PBE0-D3(BJ)//ωB97X-D3(BJ) run on the gas-phase dissociative ionization e⁻ + FeF2(CO) → FeF2⁺ + CO + 2 e⁻ (remark: not checked against measurements) finished: thermochemical reaction threshold ΔE(0 K) = 11.23 eV
B2GP-PLYP-D3(BJ)//ωB97X-D3(BJ) run on the gas-phase dissociative electron attachment e⁻ + FeCp(CO) → FeCp⁻ + CO (remark: not checked against measurements; spin-contaminated) finished: thermochemical reaction threshold ΔE(0 K) = 0.84 eV